Simulation summary

Ir1 Nb1 [P2₁/m], (001) surface plane, t_film = 9.8 Å; GGA-PBEsol; surface energy σ: 2.46 J m-2
Hf2Zr2Nb3N7 [C2/m]; r2SCAN+SOC (remark: doubtful: it includes the strain energy of another functional's geometry); formation energy from the elements: -1.59 eV/atom
wurtzite-derived Zn₃MoN₄, W_Mo, substitution level 1/4; HISS+SOC; calculated widest gap in the density of states around EF: 4.038 eV; calculated energy gap between occupied and unoccupied states: 4.038 eV
A15 Mo₃Si, Ca_Mo, substitution level 1/24; GGA-PBEsol; density of states within about 0.4 eV of the Fermi energy: 0.486 states/eV per atom
Ca4 Ge1 S5, slab cut parallel to the (100) plane, ~9 Å thick, indexed on the ordered crystal's axes, outermost Ca replaced by Zn; TM; ionization potential: 5.42 eV
Al5 As1 In1 N5 [P3m1], V_N⁰ (site 2 of 5), 36-atom host supercell, chemical potentials taken from the elemental phases; r²SCAN; formation energy: 6.28 eV
CoCu3In6 [P3m1]; MACE-MPA-0 (machine-learned potential); formation energy from the elements: 0.03 eV/atom
Hf1 Nb1 Zn2 [P4/mmm], V_Hf⁰, supercell of 32 atoms; GGA-PBEsol; density of states within about 0.4 eV of the Fermi energy: 0.702 states/eV per atom
3C-SiC, Li_Si, substitution level 1/27; r2SCAN+D3(BJ); substitution energy: 5.52 eV
Ag2 Al1 [P4/nmm], (100) surface plane, t_film = 10.0 Å; HSE (remark: doubtful); density of states within about 0.2 eV of the Fermi energy: 0.325 states/eV per atom
La7 Pt4 Ru1 [Cm]; r²SCAN; lattice parameter a: 13.88 Å; unit-cell parameter b: 4.140 Å; unit-cell parameter c: 12.63 Å
Al10 Mg1 O16 [R3m], N_O (site 1 of 8), substitution level 1/16; SCAN; total spin magnetic moment of the cell: 1 μ_B; maximum local spin moment: 0.500 μ_B
Ag3 Cu1 [P6̄m2], (112̄0) surface plane, t_film = 7.0 Å; r²SCAN; mean NN distance: 2.653 Å; slab thickness between the outermost nuclei: 5.699 Å; closest atom–atom distance: 2.411 Å
Cu1 Li1 O4 Sr2 [P4/mmm], V_Cu⁰, supercell of 32 atoms; vdW-DF2 (remark: doubtful: the moment doesn't fit the electron count, so bands are partly filled on this k-mesh); total spin magnetic moment of the cell: 2.778 μ_B; maximum local spin moment: 0.381 μ_B
Hg2 Te5 Zn3 [Cm], Teᵢ⁰, 30-atom host supercell, chemical potentials taken from the elemental phases; HSE (remark: doubtful: it includes the strain energy of another functional's geometry); formation energy: 2.06 eV
In1 La3 Ni1 S6 Sb1 [P1], middle one of the dopant pairs; r²SCAN (remark: not the ground state); total spin magnetic moment of the cell: 4 μ_B; maximum local spin moment: 1.355 μ_B
In4 N2 P1 Sb1 [Amm2], Sn_Sb, substitution level 1/4; GGA-PBEsol; substitution energy: -0.19 eV
Al1 Ga1 N2 [Pna2₁]; HSE; calculated bandgap energy: 4.44 eV
Cs3 Ga1 O6 Tl2 [C2/m]; HSE; formation energy from the elements: -1.04 eV/atom
Al6 Nb1 Ni3 Ta2 [Cm], V_Al⁰ (site 4 of 6), supercell of 36 atoms; LDA; density of states within about 0.4 eV of the Fermi energy: 0.689 states/eV per atom
Cu2 Fe1 Pt3 [Cmmm], (010) surface plane, t_film = 17.5 Å; HSE; net spin moment: 0.76 μB per atom
Ga7 Pd1 Y2 [P4mm], Hᵢ⁰, 30-atom host supercell, chemical potentials taken from the elemental phases; HSE (remark: doubtful: it includes the strain energy of another functional's geometry); formation energy: 0.79 eV
CdHgTe2 [P3m1], Bi substituting for Te (site 4 of 6), 1 in 24; r2SCAN+D3(BJ); substitution energy: 1.25 eV
Ag4 Al5 [P1̄]; GGA-PBEsol; density of states within about 0.2 eV of the Fermi energy: 0.296 states/eV per atom; shear modulus (VRH average): 32.02 GPa; Young's modulus (Voigt–Reuss–Hill average): 86.89 GPa; Poisson's ratio (Hill): 0.357; polycrystalline longitudinal elastic wave velocity vl: 4.718 km/s; polycrystalline shear wave velocity: 2.227 km/s
C3 Hf2 Mo2 [C2/m], (001) surface plane, t_film = 5.2 Å; r²SCAN; E_vac − EF: 4.15 eV
Au1 Ni4 Sc1 [F4̄3m], Zn_Ni, 25% Zn-doped; PBEsol+SOC; density of states within about 0.4 eV of the Fermi energy: 0.639 states/eV per atom
S2 Ti1 [R3m], nanosheet, layer count 1; r2SCAN+D3(BJ); mean NN distance: 2.438 Å; thickness t measured between outermost atomic centres: 2.997 Å; lattice parameter a: 3.332 Å
LaZnC [C2/m], Ni substituting for Zn, 1 in 8; GGA-PBEsol; density of states within about 0.4 eV of the Fermi energy: 0.692 states/eV per atom
Cu1 P1 S1 [Pnma], (010) surface plane, t_film = 8.8 Å; r2SCAN+rVV10; surface energy σ: 0.70 J m-2
Al1 Au1 [P4/nmm]; r²SCAN; density of states within about 0.4 eV of the Fermi energy: 0.254 states/eV per atom
Ca1 O4 Ru1 [I4₁/amd], Ir_Ru, substitution level 1/8; r²SCAN; total spin magnetic moment of the cell: 1 μ_B; maximum local spin moment: 0.890 μ_B
YV6Sn6 [P6/mmm], Sb substituting for Sn (6-fold site), 1 in 18; LDA (remark: doubtful: it includes the strain energy of another functional's geometry); substitution energy: -0.29 eV